First-principles data

| Crystal | System | Method | Remark | Result |
|---|---|---|---|---|
| amorphous In-Ga-Zn-O (In:Ga:Zn = 3:1:2) | In atom (bonded to 6 O at 2.11 to 2.33 Å), defect-free, quenched sample 7 | r2SCAN with semicore states | such values missed their lab check, which had only other elements; a learned potential made the glass | quadrupole coupling constant C_Q of ¹¹⁵In -68 MHz |
| amorphous In-Ga-Zn-O (In:Ga:Zn = 2:1:1) | In atom (neighbours O at 2.06, 2.11, 2.12 and 2.24 Å; H at 1.81 Å; nearest metal Ga at 3.04 Å; 1.81 Å from the defect) at an O vacancy holding two H (charge +2; as one H on metal and a hydroxyl; the missing O was bonded to 3 In; nearest metals In at 1.9 Å, In at 2.1 Å, In at 2.3 Å, In at 3.1 Å and Ga at 3.3 Å) | LAK on r2SCAN geometries | such values missed their lab check, which had only other elements; a learned potential made the glass | quadrupole coupling constant C_Q of ¹¹⁵In 363 MHz; quadrupolar asymmetry 0.45 |
| amorphous InGaO_x (In/Ga = 3/1) | In atom (bonded to 6 O; 3.09 Å from the defect) at interstitial H (charge -1; as a hydroxyl; nearest metals In at 2.4 Å, In at 2.5 Å, In at 2.6 Å, Ga at 2.9 Å and In at 2.9 Å) | HSE06 on r2SCAN geometries | such values missed their lab check, which had only other elements; a learned potential made the glass; it may ionize in a larger cell; metals trap two of the electrons, and in HSE06 such forms are almost never as stable as charge +1 | quadrupole coupling constant C_Q of ¹¹⁵In -457 MHz |
| amorphous In-Ga-Zn oxide (In:Ga:Zn = 2:2:1) | In atom (bonded to 6 O at 2.09 to 2.38 Å), defect-free, quenched sample 4 | r²SCAN | such values missed their lab check, which had only other elements; a learned potential made the glass | quadrupole coupling constant C_Q of ¹¹⁵In -191 MHz; quadrupolar asymmetry 0.33 |